1. H-passivated Si(100)-(2×1), each dimer atom bonded to one H, reaction Si-H* + SiH2I2 → Si-SiH2I* + HI (ligand exchange on a hydrogen-ended surface), slab model with a 1.18 nm² lateral cell: HSE06-D3(BJ)//r²SCAN+rVV10 (remark: not checked against measurements) binding energy before reaction (negative if bound) -0.62 eV, ΔE$_{rxn}$ from the separated reactants to the separated products 0.18 eV, E(adsorbed products) − E(separated reactants), before desorption -0.12 eV, energy required to desorb the gaseous product 0.30 eV